Calculated properties

HSE06 hybrid DFT predicts that a vanadium dopant on a Si site neighboring a P dopant on a C site in 4H-SiC (4H polytype, charge +1, spin 1/2, on the quasi-cubic site of C and the quasi-cubic site of Si, about Cs symmetry, nucleus: P with 3 Si at 2.17 Å and 1 V at 2.31 Å, part of the defect, 2.31 Å from the atom with the most spin) (remark: the isotropic part lacks core polarization) has an isotropic ³¹P hyperfine coupling constant of -81.9 MHz and a ³¹P dipolar HFC A_dip (A∥ = A_iso + 2A_dip) of -3.20 MHz.